DFT results

| Formula | Symmetry | Method | Formation energy from the elements [eV atom⁻¹] |
|---|---|---|---|
| Ir4Os3Th3B2 | R3m | r2SCAN | -0.60 |
| HfTiMoN | P4/nmm | r2SCAN | -1.06 |
| AuSrLi2Sb | I4mm | r2SCAN | -0.75 |
| Pb2TlKS3 | P2_1/m | r²SCAN+rVV10 | -0.76 |
| CrFeCoO4 | Imma | r²SCAN+U | -1.85 |
| LiOH·3H2O | P1 | r²SCAN+rVV10 | -1.19 |
| MnNi6Ge | Fm-3m | r2SCAN | -0.20 |
| IrFeMgS4 | Imma | r2SCAN | -0.79 |